Calculated properties

We ran r2SCAN on the (11-1) surface of petedunnite (CaO6Si2Zn) [No. 15] (outermost layer Si, subsurface 2 O) and found that its shift of the outer Si atoms toward the vacuum, relative to the slab midplane is -1.05 Å.

We ran r²SCAN+U on Ca2MnO4(101) [No. 139] (outermost layer a half layer of O, subsurface Ca) and found that its shift of the outer O atoms toward the vacuum, relative to the slab midplane is 0.02 Å.

We ran r²SCAN+rVV10 on the (015) surface of CdZnSe2 [Pnma] (ending in CdSe over Se) and found that its shift of the outer Se atoms toward the vacuum, relative to the slab midplane is 0.51 Å and its shift of the outer Cd atoms toward the vacuum, relative to the slab midplane is -0.47 Å.

When AgS3Sn2Te(0001) [No. 166] (outermost layer a half layer of Sn, subsurface Te) is calculated with r²SCAN+rVV10, the shift of the outer Sn atoms toward the vacuum, relative to the slab midplane is -0.43 Å.

We ran r²SCAN+rVV10 on AgAuS4Y2(0001) [No. 187] (outermost layer a half layer of Ag, subsurface S) and found that its shift of the outer Ag atoms toward the vacuum, relative to the slab midplane is -1.48 Å.

When O6SY2(001) [No. 15] (outermost layer Y, subsurface O) is calculated with r2SCAN, the shift of the outer Y atoms toward the vacuum, relative to the slab midplane is -0.30 Å.

When Nd2Te5(010) [No. 63] (outermost layer 2 Te, subsurface Nd and Te) is calculated with r²SCAN+rVV10, the shift of the outer Te atoms toward the vacuum, relative to the slab midplane is 0.01 Å.

We ran r2SCAN on Al3Ba3In2(10-10) [No. 194] (outermost layer a half layer of Ba, subsurface 2 Al) and found that its shift of the outer Ba atoms toward the vacuum, relative to the slab midplane is -0.31 Å.

When the (01-11) surface of Na2ThF6 [P321] (ending in half a plane of F over F and F) is calculated with r2SCAN, the shift of the outer F atoms toward the vacuum, relative to the slab midplane is -0.10 Å.

We ran r²SCAN+rVV10 on O9Te4(0001) [No. 148] (outermost layer 3 O, subsurface 3 Te, 3 O and 3 O) and found that its shift of the outer O atoms toward the vacuum, relative to the slab midplane is 0.05 Å.

When SnZnZr6(211) [No. 200] (outermost layer 2 Zr, subsurface Zr2ZnSn) is calculated with r2SCAN, the shift of the outer Zr atoms toward the vacuum, relative to the slab midplane is -0.24 Å.

We ran r2SCAN on La4O12Zr3(010) [No. 2] (outermost layer O, subsurface ZrO) and found that its shift of the outer O atoms toward the vacuum, relative to the slab midplane is -0.01 Å.

When IrPSr(110) [No. 198] (outermost layer a half layer of Sr, subsurface IrPSr) is calculated with r2SCAN, the shift of the outer Sr atoms toward the vacuum, relative to the slab midplane is -0.23 Å.

When CaF6Mg2(110) [No. 12] (outermost layer F, subsurface F and Mg) is calculated with r2SCAN, the shift of the outer F atoms toward the vacuum, relative to the slab midplane is -0.17 Å.

We ran r2SCAN on B2Fe5Ga2(001) [No. 64] (outermost layer 2 Fe, subsurface B) and found that its shift of the outer Fe atoms toward the vacuum, relative to the slab midplane is -0.26 Å.

We ran r2SCAN on PdScY(001) [No. 62] (outermost layer Y, subsurface Pd) and found that its shift of the outer Y atoms toward the vacuum, relative to the slab midplane is -0.04 Å.